Computed values

Calculations on an isolated ZnO(0001) slab of 7 cation planes built from the P6_3mc wurtzite phase (2×2 cell, with 2 × (OH⁻ added on the positive face and H⁺ added on the negative face), doped with 1 In for Zn and 1 N for O per 36 Å² cell, dopants in the outermost cation layer at the polarization's negative face) with r²SCAN on r²SCAN+rVV10 geometries (remark: not checked against measurements; sensitive to the arrangement of H) yield a change on doping in the vacuum-level step (polarization's positive face minus polarization's negative face) of -0.39 eV.

Calculations on a vacuum-separated Hf0.5Zr0.5O2 (001) slab containing 6 cation layers and constructed from the monoclinic structure (space group P21/c) (Hf and Zr on alternating planes, 2×1 lateral cell, bare faces, 1 Be_Hf + 1 V_O in each 53 Å² cell, dopants at the film centre) with PBEsol on r²SCAN+rVV10 geometries (remark: not checked against measurements; its sign can depend on which middle layer the dopants took) yield a change on doping in the vacuum-level step (face with the higher vacuum level before doping minus face with the lower vacuum level before doping) of 0.29 eV.

Calculations on a free-standing (001) film of 6 cation layers cut from polar orthorhombic (Pca21) ZrO2 (polar axis c, 1×2 cell, with 2 × (OH⁻ added on the positive face and H⁺ added on the negative face), doped with 2 Gd for Zr and 1 O vacancy per 53 Å² cell, dopants in the outermost cation layer at the polarization's negative face) with r²SCAN+rVV10 (remark: not checked against measurements; includes a lasting rearrangement of the host; sensitive to the arrangement of H) yield a change on doping in the vacuum-level step (polarization's positive face minus polarization's negative face) of -0.82 eV.

With PBEsol on r²SCAN+rVV10 geometries, we obtain for an unsupported (111) nanosheet comprising 6 cationic layers of orthorhombic Pca21-ZrO2 (polar axis c, with 1 × (OH⁻ added on the positive face and H⁺ added on the negative face), doped with 1 La for Zr and 1 interstitial H per 46 Å² cell, dopants in the middle layers) (remark: not checked against measurements; sensitive to the arrangement of H; its sign can depend on which middle layer the dopants took) a change on doping in the vacuum-level step (polarization's positive face minus polarization's negative face) of -0.13 eV.

Calculations on an unsupported (111) nanosheet comprising 6 cationic layers of orthorhombic Pca21-Hf0.5Zr0.5O2 (polar axis c, Hf and Zr in alternate planes, with 1 × (OH⁻ added on the positive face and H⁺ added on the negative face), doped with 1 Ge for Hf per 45 Å² cell, dopants in the outermost cation layer at the polarization's negative face) with r²SCAN on r²SCAN+rVV10 geometries (remark: not checked against measurements; includes a lasting rearrangement of the host; sensitive to the arrangement of H) yield a change on doping in the vacuum-level step (polarization's positive face minus polarization's negative face) of -0.05 eV.

With PBEsol on r²SCAN+rVV10 geometries, we obtain for an unsupported (001) nanosheet comprising 6 cationic layers of orthorhombic Pca21-ZrO2 (polar direction [001], 1×2 periodicity, 2 each of OH⁻/H⁺ adsorbed on the positive/negative surface, 1 Zr-site Be and 1 V_O, all per 53 Å² cell, dopants in the film's center) (remark: not checked against measurements; includes a rearrangement of a face; sensitive to the arrangement of H; its sign can depend on which middle layer the dopants took) a change on doping in the vacuum-level step (polarization's positive face minus polarization's negative face) of -1.46 eV.

With r²SCAN on r²SCAN+rVV10 geometries, we obtain for a free-standing (101) slab of tetragonal (P42/nmc) HfO2 with 6 cation layers (indexed on a 3.6 × 3.6 × 5.2 Å cell, with 2 H2O taken up on each face, doped with 2 Y for Hf and 1 O vacancy per 45 Å² cell, dopants in the outermost cation layer at the face with the lower vacuum level before doping) (remark: not checked against measurements; includes the doped film's leaving its phase; sensitive to the arrangement of H) a change on doping in the vacuum-level step (face with the higher vacuum level before doping minus face with the lower vacuum level before doping) of 3.16 eV.

Calculations on a free-standing (111) film of 6 cation layers cut from polar orthorhombic (Pca21) Hf0.5Zr0.5O2 (polar axis c, Hf and Zr in alternate planes, with 1 × (OH⁻ added on the positive face and H⁺ added on the negative face), doped with 2 La for Hf and 1 O vacancy per 45 Å² cell, dopants in the middle layers) with r²SCAN+rVV10 (remark: not checked against measurements; the doped film is only metastable; sensitive to the arrangement of H; its sign can depend on which middle layer the dopants took) yield a change on doping in the vacuum-level step (polarization's positive face minus polarization's negative face) of 0.01 eV.

Calculations on a free-standing (010) film of 6 cation layers cut from polar orthorhombic (Pca21) HfO2 (polar axis c, 2×1 cell, bare, doped with 2 Gd for Hf and 1 O vacancy per 53 Å² cell, dopants in the middle layers) with PBEsol on r²SCAN+rVV10 geometries (remark: not checked against measurements; includes the doped film's leaving its phase; its sign can depend on which middle layer the dopants took) yield a change on doping in the vacuum-level step (face with the higher vacuum level before doping minus face with the lower vacuum level before doping) of -0.32 eV.

Calculations on a free-standing (001) film of 6 cation layers cut from polar orthorhombic (Pca21) Hf0.5Zr0.5O2 (polar axis c, Hf and Zr in alternate planes, 1×2 cell, with 2 × (OH⁻ added on the positive face and H⁺ added on the negative face), doped with 2 Ga for Hf and 1 O vacancy per 53 Å² cell, dopants in the outermost cation layer at the polarization's negative face) with PBEsol on r²SCAN+rVV10 geometries (remark: not checked against measurements; includes a lasting rearrangement of the host; sensitive to the arrangement of H) yield a change on doping in the vacuum-level step (polarization's positive face minus polarization's negative face) of 0.02 eV.

Calculations on a free-standing (111) film of 6 cation layers cut from polar orthorhombic (Pca21) HfO2 (polar axis c, with 1 × (OH⁻ added on the positive face and H⁺ added on the negative face), doped with 1 La for Hf and 1 interstitial H per 45 Å² cell, dopants in the middle layers) with LDA on r²SCAN+rVV10 geometries (remark: not checked against measurements; sensitive to the arrangement of H; its sign can depend on which middle layer the dopants took) yield a change on doping in the vacuum-level step (polarization's positive face minus polarization's negative face) of -0.16 eV.

Calculations on a vacuum-separated Hf0.5Zr0.5O2 (-111) slab containing 6 cation layers and constructed from the monoclinic structure (space group P21/c) (Hf and Zr in alternate planes, with 2 H2O taken up on each face, doped with 1 Si for Hf per 44 Å² cell, dopants in the second cation layer at the face with the higher vacuum level before doping) with r²SCAN+rVV10 (remark: not checked against measurements; sensitive to the arrangement of H) yield a change on doping in the vacuum-level step (face with the higher vacuum level before doping minus face with the lower vacuum level before doping) of -0.67 eV.